compound & space group & theory & result \\
\hline
PtCu3Au & C2/c & r²SCAN & imaginary part of the interband dielectric function at 3 eV 9.7; imaginary part of the interband dielectric function at 5 eV 5.5 \\
rhombohedral Ca$_2$La$_3$O$_{14}$Sb$_3$ & R$\bar{3}$m, No. 166 & r2SCAN shifted to the HSE06 gap & E$_{onset}$ (direct absorption, α = 1/μm) 4.68 eV; calculated absorption onset energy minus bandgap 0.39 eV; E$_{onset}$ (direct absorption, α = 10/μm) 5.39 eV; direct optical absorption coefficient α at λ = 589 nm 0.00 per μm; ideal solar cell efficiency η (thickness L = 0.5 μm, direct absorption) 0.0 % \\
rhombohedral CuNi$_4$Zn$_3$ & R$\bar{3}$m, No. 166 & r²SCAN & atomic volume 11 Å3/atom \\
AgBi6S9 & C2/m & r2SCAN+rVV10 & elastic modulus c$_{44}$ 10.7 GPa; elastic modulus c$_{55}$ 23.2 GPa; elastic modulus c$_{66}$ 22.8 GPa; elastic modulus c$_{15}$ -3.6 GPa; elastic modulus c$_{25}$ -2.5 GPa; elastic modulus c$_{35}$ -10.5 GPa \\